DFT results

DFT (r2SCAN) predicts that tetragonal Zn<sub>3</sub>Mg<sub>2</sub>SeS<sub>4</sub> (I-4m2, No. 119) has a c<sub>v</sub> at 298 K of 0.497 J/(g K).

DFT (r2SCAN) gives orthorhombic ReBaH<sub>9</sub> (Cmcm, No. 63) a c<sub>v</sub> at 298 K of 0.333 J/(g K).

r2SCAN+U gives weberite-type CrNiAg<sub>2</sub>F<sub>7</sub> a c<sub>v</sub> at 298 K of 0.513 J/(g K).

DFT (r2SCAN) predicts that triclinic ZnS<sub>2</sub>O<sub>7</sub> (P-1, No. 2) has a c<sub>v</sub> at 298 K of 0.659 J/(g K).

DFT (r2SCAN) gives monoclinic CdRb<sub>2</sub>P<sub>2</sub>O<sub>7</sub> (P2<sub>1</sub>/c, No. 14) a c<sub>v</sub> at 298 K of 0.465 J/(g K).

DFT (r2SCAN) gives YSb5O12 (R-3m) a c<sub>v</sub> at 298 K of 0.381 J/(g K).

DFT (r2SCAN) predicts that triclinic Cr<sub>2</sub>Na<sub>2</sub>O<sub>7</sub> (P-1, No. 2) has a c<sub>v</sub> at 298 K of 0.777 J/(g K).

DFT (r2SCAN) predicts that LiMg(NH3)2(BH4)3 (P63/m) has a c<sub>v</sub> at 298 K of 2.40 J/(g K).

DFT (r2SCAN) gives AgFeS2 (I-42d) a c<sub>v</sub> at 298 K of 0.400 J/(g K).

DFT (r2SCAN) predicts that LaAlSe2 (Pm) has a c<sub>v</sub> at 298 K of 0.292 J/(g K).

r2SCAN+rVV10 gives orthorhombic BiMgBa<sub>2</sub>As (Cmc2<sub>1</sub>, No. 36) a c<sub>v</sub> at 298 K of 0.208 J/(g K).

DFT (r2SCAN) predicts that trigonal Ti<sub>2</sub>Al<sub>2</sub>BaO<sub>8</sub> (P-3, No. 147) has a c<sub>v</sub> at 298 K of 0.555 J/(g K).

DFT (r2SCAN) gives tetragonal NiFeZr<sub>2</sub>Sb<sub>2</sub> (I-42d, No. 122) a c<sub>v</sub> at 298 K of 0.258 J/(g K).

DFT (r2SCAN) predicts that monoclinic ScCuAgF<sub>6</sub> (C2/c, No. 15) has a c<sub>v</sub> at 298 K of 0.588 J/(g K).

r2SCAN+U gives Ca3MgMnO6 (R-3c) a c<sub>v</sub> at 298 K of 0.724 J/(g K).

r2SCAN+U predicts that rhombohedral VAlSc<sub>2</sub>O<sub>6</sub> (R3, No. 146) has a c<sub>v</sub> at 298 K of 0.694 J/(g K).